DFT results

barium gold indium silicide (BaAuIn2Si) (I4mm, no. 107), (100)-oriented surface, slab thickness = 6.9 Å
functional: r2SCAN
mean density of states in a window of roughly ±0.2 eV centred on EF: 0.427 states/eV per atom

InGa6P3As4 (P1), neutral Ga vacancy (site 6 of 6), 28-atom cell, from the pure elements
functional: TM
remark: doubtful: it includes the strain energy of another functional's geometry
defect formation energy: 3.59 eV

ordered HgS0.75Se0.25 (P3m1, no. 156), Te_Se (site 2 of 2), 1/6 substitution
functional: HSE06
theoretical HOMO-LUMO gap: 0.058 eV

Cd3 S1 Se1 Te1 (Imm2, no. 44), (100)-oriented surface, slab thickness = 6.5 Å
functional: r2SCAN
average nearest-neighbor distance: 2.598 Å
slab thickness d between the centres of the outermost atoms: 5.065 Å
shortest interatomic distance: 2.508 Å

FrK2Ag2AuBi2 (C2/m)
functional: PBEsol
me*: 0.17 m_0

RhCu intermetallic (I41/amd, no. 141), (001)-oriented surface, slab thickness = 11.1 Å
functional: r2SCAN
average nearest-neighbor distance: 2.598 Å
slab thickness d between the centres of the outermost atoms: 9.193 Å
shortest interatomic distance: 2.588 Å

Ti4S6TeSe (Cm)
functional: r²SCAN+D3(BJ)
mean density of states in a window of roughly ±0.4 eV centred on EF: 0.258 states/eV per atom
excess enthalpy over a mechanical mixture of Pm Ti2S3Se and Pm Ti2S3Te: 3.425 meV atom⁻¹

AgGaTe2 (I-42d), Mo substituting for Ag, 1 in 8
functional: HSE06
theoretical widest DOS gap near the Fermi level EF: 0.748 eV
theoretical HOMO-LUMO gap: 0.000 eV
expt.: undoped AgGaTe2 (chalcopyrite, I-42d): band gap 1.35 eV

vanadium nickel germanide (VNiGe) (Pnma, no. 62), (010)-oriented surface, slab thickness = 3.6 Å
functional: r2SCAN
mean density of states in a window of roughly ±0.2 eV centred on EF: 0.649 states/eV per atom

Ba4 N1 O5 Sr2 (P1, no. 1), intermediate pair configuration
functional: PBEsol
remark: doubtful: the cell, or its vacuum, may be too small for this result
pair binding energy (negative = bound): -0.101 eV

I2 O4 Pb3 Te1 (C2, no. 5), neutral V_Pb (site 3 of 3), supercell size: 30 atoms, reference: pure elements
functional: r²SCAN+rVV10
defect formation energy: 4.48 eV

Pd3Au12In intermetallic (P4/mmm, no. 123), neutral V_Pd (site 1 of 2), supercell size: 32 atoms, reference: pure elements
functional: SevenNet-0 (machine-learned potential)
defect formation energy: 0.61 eV

potassium lithium hafnium selenide (K2Li2HfSe4) (C2/m, no. 12), (010)-oriented surface, slab thickness = 6.0 Å
functional: HSE06
theoretical lowest direct bandgap: 1.455 eV

Sc5MoN6 (C2/m)
functional: PBEsol
remark: without LO-TO splitting
ω_max(Γ): 616 cm-1

PtAg5 (P-62m), (10-10) surface, 4.3 Å film
functional: PBEsol
γ_surf: 1.19 J/m2

Ba3Sn2O7 (I4/mmm), Fe substituting for Sn, 1 in 4
functional: r²SCAN+rVV10
remark: doubtful: it includes the strain energy of another functional's geometry
substitution energy: 1.77 eV